Calculated properties

HSE06 run on tetragonal PtCuCaGe2(1 0 0) surface (space group I-4m2), 8.4 Å thick film (remark: doubtful: it includes the strain energy of another functional's geometry) finished: surface energy γ = 1.0 J/m²
r2SCAN run on orthorhombic Ag2PO4(0 0 1) surface (space group Fddd), 8.9 Å thick film finished: surface energy γ = 0.7 J/m²
r2SCAN+SOC run on hexagonal MoTaSi(10-10) surface (space group P-62m), 17.9 Å thick film (remark: doubtful: it includes the strain energy of another functional's geometry) finished: surface energy γ = 2.9 J/m²
r2SCAN run on tetragonal TiCs2Br5I(1 0 0) surface (space group I4mm), 3.8 Å thick film finished: surface energy γ = 0.1 J/m²
LDA run on BaIr2 (space group P4332), (001) surface, 5.0 Å film (remark: doubtful: it includes the strain energy of another functional's geometry) finished: surface energy γ = 1.9 J/m²
r2SCAN run on rhombohedral Pt3Ru2(10-11) surface (space group R-3m), 4.7 Å thick film finished: surface energy γ = 2.3 J/m²
PET-OMAD-S (machine-learned potential) run on tetragonal YMg5Ca2(1 0 0) surface (space group I4/mmm), 5.3 Å thick film finished: surface energy γ = 0.6 J/m²
PBEsol run on rhombohedral Al2Fe5(0001) surface (space group R-3m), 11.6 Å thick film finished: surface energy γ = 2.8 J/m²